First-principles data

Formula & Symmetry & Theory & Shear modulus [GPa] & Young's modulus [GPa] \\
\hline
Sr6Rh5O15 & R32 & DFT-r2SCAN & 46 & 119 \\
Sc5Se6 & C2/m & r2SCAN+rVV10 & 50 & 123 \\
BaZrGe$_{3}$O$_{9}$ & P$\bar{6}$c2, no. 188 & DFT-r2SCAN & 40 & 105 \\
Sr6Al7O16 & I-43d & DFT-r2SCAN & 50 & 129 \\
Na$_{2}$Ni$_{3}$O$_{5}$ & P$\bar{1}$, no. 2 & r2SCAN+U & 91 & 225 \\
L12 NbZn3 & Pm-3m & r2SCAN+rVV10 & 84 & 211 \\
CCPS & P2$_{1}$/c, no. 14 & r2SCAN+rVV10 & 23 & 57 \\
Hf$_{6}$Zr$_{3}$N & Cmc2$_{1}$, no. 36 & DFT-r2SCAN & 67 & 169 \\
AgCuHgSiSe$_{4}$ & I$\bar{4}$, no. 82 & DFT-r2SCAN & 19 & 51 \\
KLiMgTe2 & P2/m & DFT-r2SCAN & 15 & 37 \\
MnPd$_{3}$Ge$_{2}$ & P$\bar{6}$2m, no. 189 & DFT-r2SCAN & 45 & 121 \\
Cu$_{2}$SiSeS$_{2}$ & Cmc2$_{1}$, no. 36 & DFT-r2SCAN & 37 & 96 \\